{"compound": "C20H19NO4", "space_group": "P-1, No. 2", "system": "ε_biax = -3.6% in the (010) plane, all other strains zero", "method": "rVV10", "remark": "doubtful", "CBM effective mass [mₑ]": 5.44}
{"compound": "NbZn2Sn", "space_group": "P4/mmm", "method": "WC", "density of states within about 0.2 eV of the Fermi energy [states/eV per atom]": 0.619, "Fermi-surface average of vF [10⁵ m/s]": 4.779}
{"compound": "BiIn2Cu3", "space_group": "Amm2, No. 38", "method": "PBEsol", "volume per atom [Å³/atom]": 19.0}
{"compound": "Y2NbCu6", "space_group": "P6/mmm", "method": "r2SCAN", "density of states within about 0.2 eV of the Fermi energy [states/eV per atom]": 0.633}
{"compound": "Pd3NiGe4", "space_group": "Pm", "method": "r2SCAN", "average distance from the Pd site to its 10 nearest neighbors [Å]": 2.716}
{"compound": "HfRh5", "space_group": "Cmmm", "system": "at 4 GPa", "method": "PBEsol", "volume per atom [Å³/atom]": 14.1}
{"compound": "GaFeMn2", "space_group": "P4/mmm, No. 123", "method": "PBEsol+SOC", "density of states within about 0.2 eV of the Fermi energy [states/eV per atom]": 0.825, "maximum site-projected spin moment [Bohr magnetons]": 1.913, "largest single-atom μ_orb (magnitude) [Bohr magnetons]": 0.043}
{"compound": "AlCuBaH6", "space_group": "F-43m, No. 216", "method": "PET-MAD-S 1.6 (machine-learned potential)", "elastic tensor component C11 [GPa]": 22.20, "elastic tensor component C12 [GPa]": 71.11, "elastic tensor component C44 [GPa]": 5.86}
{"compound": "Zr2MoGe2Si4", "space_group": "C2", "system": "at 6 GPa", "method": "PBEsol", "volume per atom [Å³/atom]": 15.1}
{"compound": "Pb2ZnY", "space_group": "P4/nmm, No. 129", "method": "r2SCAN", "E_form [eV atom⁻¹]": -0.38}
{"compound": "Cr2V5Mn", "space_group": "I4/mmm, No. 139", "method": "HSE06", "calculated bandgap [eV]": 0.00}
{"compound": "Sc2Sn3Se6", "space_group": "P-31m, No. 162", "method": "MACE-MPA-0 (machine-learned potential)", "bulk modulus [GPa]": 42}